Calculated properties

With DFT (r2SCAN), we obtain for a neutral O vacancy (V_O) (site 5 of 8) in Ti2NbHfO8 (Pmm2) (24-atom cell) a mean outward shift of the defect site's first shell of neighbours of 0.010 Å and a largest shift of a host atom of 0.094 Å.
With DFT (LDA), we obtain for the (010) anticotunnite Mg2Si surface (4.2 Å film) (remark: doubtful: it includes the strain energy of another functional's geometry) a surface energy of 0.84 J/m².
Calculations on MnMgSe2 (P-4m2) with SCAN+rVV10 yield a largest spin moment on one atom of 4.432 μB.
Calculations on SnTaZr2Se8 (Pm) with r2SCAN+D3(BJ)-ATM yield a volume of 25.4 Å³ per atom.
Calculations on AuNi4Yb (F-43m) with DFT-PBEsol yield a lattice constant a of 6.840 Å. Experiment gives it a = 6.969 Å (MgSnCu4 type, X-ray powder diffraction).
Calculations on YCuS2 (P21/c) with hybrid DFT (HSE06) yield a calculated widest gap near the Fermi level of 2.337 eV and a calculated gap between filled and empty levels of 2.337 eV.
Calculations on the (100) Zn4Rh2Y surface (P4_2/mnm) (7.4 Å film) with BEEF-vdW (remark: doubtful: it includes the strain energy of another functional's geometry) yield a surface energy of 1.33 J/m².
Calculations on Ir2SrAs2 (I4/mmm) with PET-OMat-S (machine-learned potential) yield a volume of 20.5 Å³ per atom.
With DFT (r2SCAN), we obtain for CuMg7Si4 (Pm) (far pair) a shortest distance between the two Cu atoms of 4.078 Å.
With hybrid DFT (HSE06), we obtain for a neutral Sb-on-Ge antisite defect (Sb_Ge) (6-fold site) in Ge2Sb4STe7 (Cm) (42-atom cell, from the pure elements) (remark: doubtful: it includes the strain energy of another functional's geometry) a formation energy of 0.22 eV.
Calculations on the (100) CoPS surface (Pmn2_1) (13.4 Å film) with hybrid DFT (HSE06) (remark: doubtful: it includes the strain energy of another functional's geometry) yield a surface energy of 1.79 J/m².
With hybrid DFT (HSE06), we obtain for the (0001) surface of Ag3Te (P63/mmc) (4.7 Å film) a calculated band gap of 0.42 eV.
With vdW-DF2, we obtain for the (001) InNaSi2O6 pyroxene surface (10.3 Å film) (remark: doubtful: it includes the strain energy of another functional's geometry) a surface energy of 1.34 J/m².
With v2-sregTM, we obtain for Pt2YbB (P6_222) a density of states within about 0.4 eV of the Fermi level of 0.373 states/eV per atom.
Calculations on a neutral P vacancy (V_P) (next to 4 In) in AlIn5P2As4 (P3m1) (48-atom cell) with MS1 (remark: doubtful: the moment doesn't fit the electron count, so bands are partly filled on this k-mesh) yield a net spin moment of the cell of 0.556 μB and a largest spin moment on one atom of 0.050 μB.
With DFT-PBEsol, we obtain for In2AlSi3C3N3 (P31m) a calculated band gap of 2.27 eV.